DFT results

DFT-PBE predicts that the Li4PCl(11-20) surface in R-3m, no. 166 (thickness t = 10.5 Å) (remark: doubtful: it includes the strain energy of another functional's geometry) has an E_surf of 0.39 J/m².
PET-OMat-S (machine-learned potential) predicts that the Co3V(100) surface in I4/mmm, no. 139 (thickness t = 6.9 Å) has an E_surf of 2.85 J/m².
DFT-PBE gives the Al3In2PAs4(010) surface in Imm2, no. 44 (thickness t = 8.2 Å) (remark: doubtful: it includes the strain energy of another functional's geometry) an E_surf of 0.66 J/m².
PET-OMat-S (machine-learned potential) predicts that the B20 MnGe(001) surface (thickness t = 7.1 Å) has an E_surf of 1.25 J/m².
DFT (LDA) predicts that the (010) surface of HfZrO4 in Pmmn (3.5 Å film) has an E_surf of 1.21 J/m².
EAM (force field) gives the (11-20) surface of FeCoNi in P3m1 (3.7 Å film) an E_surf of 2.06 J/m².
PET-OMAD-S (machine-learned potential) predicts that the SrSi2(11-20) surface in P-3m1, no. 164 (thickness t = 5.9 Å) has an E_surf of 0.69 J/m².
MACE-MPA-0 (machine-learned potential) predicts that the (001) surface of Al2Cu in P2/m (13.1 Å film) has an E_surf of 0.87 J/m².